Simulation summary

Gd2Zr2O7 pyrochlore by r²SCAN -> maximum atomic magnetic moment μ_max 6.86 μ_B, magnetic polarization J 0.00 T, energy by which FM order is favored over the best competing order -2 meV per magnetic atom
LaCr3As3 (R3m) by r²SCAN+rVV10 -> maximum atomic magnetic moment μ_max 3.36 μ_B, magnetic polarization J 0.24 T, unsigned degree of spin polarisation at EF 12 %, energy by which FM order is favored over the best competing order -103 meV per magnetic atom
GdS2 (P21/c) by r²SCAN -> maximum atomic magnetic moment μ_max 6.98 μ_B, magnetic polarization J 0.00 T, energy by which FM order is favored over the best competing order -3 meV per magnetic atom
SrLaFeMoO6 (P21/m) by r²SCAN+U -> maximum atomic magnetic moment μ_max 3.96 μ_B, magnetic polarization J 0.00 T, energy by which FM order is favored over the best competing order -125 meV per magnetic atom